Formula  Space group  System  Method  Remark  Result
an extra Ga atom in amorphous SiO2  -  Fermi level at mid-gap  PBEsol on r2SCAN geometries  not checked against measurements; a learned potential made the glass  minimum-energy charge state q 1 e
Si  Fd-3m  interstitial Ti at the Frank partial of interstitial type, Burgers vector 1/3⟨111⟩, line along ⟨110⟩, fault plane (111), core structure: 5/7 ring, with every atom fourfold, one defect per 15.4 Å of line  HSE06 on r2SCAN geometries  not checked against measurements  ground-state charge of the core-segregated defect with E_F at the middle of the band gap 1 e; stable q (bulk site, E_F − E_V = E_g/2) 1 e; ε(+1/0) − E_VBM,bulk at the core 0.67 eV; ε(+2/+1) − E_VBM in the bulk 0.14 eV; ε(+1/0) − E_VBM in the bulk 1.07 eV
one extra La atom in phosphosilicate glass whose P:Si atomic ratio is 1:8  -  electron chemical potential at midgap  PBEsol on r2SCAN geometries  not checked against measurements; the glass is a bond-switching model  minimum-energy charge state q 1 e
interstitially incorporated Na in amorphous Al2SiO5  -  electron chemical potential at midgap  DD-PBE0 on r2SCAN geometries  not checked against measurements; a learned potential made the glass  minimum-energy charge state q 1 e
interstitially incorporated Ru in amorphous HfAl2O5  -  electron chemical potential at midgap  PBEsol on r2SCAN geometries  not checked against measurements; a learned potential made the glass  minimum-energy charge state q 2 e
interstitially incorporated Ba in amorphous Si3N4  -  electron chemical potential at midgap  HSE06 on r2SCAN geometries  not checked against measurements; a learned potential made the glass; no lower charge was tried; the guest binds to a flaw of the glass in some cells  minimum-energy charge state q 0.00 e
extra Cu atom in hydrogenated amorphous silicon carbide (SiC:H) with 42% H  -  electron chemical potential at midgap  HSE06 on r2SCAN geometries  not checked against measurements; the glass is a bond-switching model; no lower charge was tried  minimum-energy charge state q -1 e
interstitially incorporated Li in amorphous Y2Si2O7  -  electron chemical potential at midgap  PBEsol on r2SCAN geometries  not checked against measurements; a learned potential made the glass  minimum-energy charge state q 1 e
interstitially incorporated Cu in amorphous Y2O3  -  electron chemical potential at midgap  r2SCAN+rVV10 on r2SCAN geometries  not checked against measurements; a learned potential made the glass  minimum-energy charge state q 1 e